Simulation summary

tetragonal Co$_{8}$W (space group I4/mmm)
functional: MACE-MPA-0 (machine-learned potential)
lowest optical phonon at the zone centre (negative if imaginary): 120.3 cm⁻¹

Hf3TaSe8, neutral Se vacancy (site 4 of 4) in a sheet, 36-atom cell
functional: r²SCAN
density of states within about 0.4 eV of the Fermi level: 0.264 states/eV per atom